Calculated properties

reaction MoCp2Cl2(g) + 5/3 O2(g) → Mo(s) + 4/3 CpH(g) + 10/3 CO(g) + 2 HCl(g) by optB88-vdW//rev-vdW-DF2 (remark: this method missed its lab check, putting depositions too far uphill) → electronic reaction energy -1.83 eV, reaction free energy with each gas at 1 bar (200 °C) -5.34 eV, reaction free energy with each gas at 1 bar (300 °C) -5.98 eV, reaction free energy with each gas at 1 bar (400 °C) -6.62 eV
reaction 5 MoO2Cl2(g) + 11/2 SiH3CH3(g) → Mo5Si3(s) + 5/2 SiCl4(g) + 11/2 CO(g) + 33/2 H2(g) + 9/4 O2(g) by r2SCAN+rVV10//rev-vdW-DF2 (remark: this method missed its lab check, putting depositions too far uphill) → electronic reaction energy 16.10 eV, reaction free energy with each gas at 1 bar (200 °C) 5.40 eV, reaction free energy with each gas at 1 bar (300 °C) 3.59 eV, reaction free energy with each gas at 1 bar (400 °C) 1.74 eV